Simulation summary

DFT-PBEsol gives InP (P63/mmc) a density of states within about 0.4 eV of the Fermi energy of 0.350 states/eV per atom.

DFT-HSE06 predicts that Zn on the Co site (14-fold site) in RuCo2Ni2Al5 (Cm) (1 of 6 replaced) has a density of states within about 0.4 eV of the Fermi energy of 0.197 states/eV per atom, a near-EF spin polarization of 17.50 %, a total magnetic moment per cell of 6.338 Bohr magnetons and a maximum site-projected spin moment of 1.516 Bohr magnetons.

DFT-r2SCAN gives HgSbP (P3m1) a density of states within about 0.4 eV of the Fermi energy of 0.286 states/eV per atom.

r²SCAN+rVV10 gives Fe on the Ni site in Sr2NiSi3 (Pmm2) (1 of 4 replaced) a density of states within about 0.4 eV of the Fermi energy of 0.372 states/eV per atom, a near-EF spin polarization of -0.11 %, a total magnetic moment per cell of 2.375 Bohr magnetons and a maximum site-projected spin moment of 2.605 Bohr magnetons.

DFT-HSE06 predicts that Sb substituting for Sc (15-fold site) in Sc5Si3 (P63/mcm) (1 in 20) has a density of states within about 0.4 eV of the Fermi energy of 0.443 states/eV per atom.

DFT-r2SCAN predicts that ZrMn6AlSn5 (P-6m2) has a density of states within about 0.4 eV of the Fermi energy of 0.503 states/eV per atom, a near-EF spin polarization of -18.00 % and a maximum site-projected spin moment of 2.631 Bohr magnetons.

DFT (LDA) predicts that Ba6RhSb2 (P31m) has a density of states within about 0.4 eV of the Fermi energy of 0.855 states/eV per atom.

AM05 predicts that a neutral Ga vacancy (site 2 of 2) in V12AuGa3 (Pmmm) (32-atom cell) has a density of states within about 0.4 eV of the Fermi energy of 1.318 states/eV per atom.

DFT-r2SCAN gives the neutral Ga vacancy in V3GaC2 (P63/mmc) (48-atom host supercell) a density of states within about 0.4 eV of the Fermi energy of 0.541 states/eV per atom.

DFT (LDA) gives As on the Ge site in CaAl3Ge (P1) (with 20% arsenic) a density of states within about 0.4 eV of the Fermi energy of 0.421 states/eV per atom.

DFT-PBEsol predicts that the neutral O vacancy (site 1 of 4) in Sr2Ta5O9 (P4/mmm) (32-atom host supercell) has a density of states within about 0.4 eV of the Fermi energy of 0.289 states/eV per atom.

rVV10 predicts that TaWS4 (Pmma) has a density of states within about 0.4 eV of the Fermi energy of 0.466 states/eV per atom, a Hill-averaged shear modulus GH of 32.32 GPa, a modulus of elasticity (Hill average) of 81.66 GPa, a largest normal-mode wavenumber at the simulation cell's Brillouin-zone center of 387.8 1/cm and a Poisson's ratio (Hill) of 0.264.